DFT results

[PET-OMAD-S (machine-learned potential)] CaIn2Ge2 (space group P-3m1): lowest Γ-point phonon frequency excluding acoustic modes (imaginary reported as negative) = 74.87 cm⁻¹
[PET-OMat-S (machine-learned potential)] CsRb2P (space group Fm-3m): lowest Γ-point phonon frequency excluding acoustic modes (imaginary reported as negative) = 54.14 cm⁻¹
[DFT-PBEsol] α-ThSi2-type lanthanum digermanide: lowest Γ-point phonon frequency excluding acoustic modes (imaginary reported as negative) = 56.21 cm⁻¹, ρ_ph(300 K) in the ab plane = 45.89 μΩ-cm, 300 K lattice-scattering resistivity along c = 25.47 μΩ-cm, electron-phonon coupling parameter = 0.643, electron MFP at 300 K = 5.022 nm [lab value: LaGe2 (phase not stated): resistivity = 87 μΩ cm (298 K)]
[EAM (force field)] TaNi2Cu (space group P4/mmm): lowest Γ-point phonon frequency excluding acoustic modes (imaginary reported as negative) = 128.6 cm⁻¹
[DFT-PBEsol] Ag2Ga2S3Te (space group #5), +1.5% biaxial strain parallel to (010), zero out-of-plane strain: lowest Γ-point phonon frequency excluding acoustic modes (imaginary reported as negative) = 29.81 cm⁻¹
[PET-OMat-S (machine-learned potential)] Ba4Mg2CuAuSn4 (space group #44): lowest Γ-point phonon frequency excluding acoustic modes (imaginary reported as negative) = 44.04 cm⁻¹
[DFT-PBEsol] SrScPt2Ga2 (space group #164): lowest Γ-point phonon frequency excluding acoustic modes (imaginary reported as negative) = 63.68 cm⁻¹, ρ_ph(300 K) in the ab plane = 18.27 μΩ-cm, 300 K lattice-scattering resistivity along c = 60.98 μΩ-cm, electron-phonon coupling parameter = 0.433, electron MFP at 300 K = 5.858 nm
[DFT (r2SCAN)] copper(I) nitride (space group #182): lowest Γ-point phonon frequency excluding acoustic modes (imaginary reported as negative) = -57.42 cm⁻¹
[r2SCAN+D3(BJ)] Tl2Ga2Se3Te (space group #160): lowest Γ-point phonon frequency excluding acoustic modes (imaginary reported as negative) = 16.66 cm⁻¹
[vdW-DF3-opt2] ZrCo2P2 (space group #164): lowest Γ-point phonon frequency excluding acoustic modes (imaginary reported as negative) = 171.4 cm⁻¹
[PET-OMat-S (machine-learned potential)] Ta8Hg (space group #139): lowest Γ-point phonon frequency excluding acoustic modes (imaginary reported as negative) = 62.18 cm⁻¹
[DFT (r2SCAN)] GaBAs2 (space group #156): lowest Γ-point phonon frequency excluding acoustic modes (imaginary reported as negative) = 83.83 cm⁻¹, average lattice thermal conductivity at 300 K = 47.47 W/mK, phonon thermal conductivity perpendicular to the c-axis at 300 K = 51.61 W/mK, phonon thermal conductivity along the c-axis at 300 K = 39.18 W/mK, orientation-averaged phonon thermal conductivity at 300 K for isotopically pure material = 48.96 W/mK
[DFT-PBEsol] YAuO2 (space group #194): lowest Γ-point phonon frequency excluding acoustic modes (imaginary reported as negative) = 23.74 cm⁻¹, mean high-frequency relative permittivity = 5.696, orientationally averaged refractive index in the long-wavelength limit = 2.387, birefringence (n_e − n_o) = -0.137
[DFT (r2SCAN)] Hf2FeRh (space group #123): lowest Γ-point phonon frequency excluding acoustic modes (imaginary reported as negative) = 81.91 cm⁻¹
[MACE-MPA-0+D3(BJ) (machine-learned potential)] Sb4O7 (space group P-1): lowest Γ-point phonon frequency excluding acoustic modes (imaginary reported as negative) = 52.26 cm⁻¹
[DFT (r2SCAN)] cubic rhenium trioxide, P = 12 GPa: lowest Γ-point phonon frequency excluding acoustic modes (imaginary reported as negative) = 377.1 cm⁻¹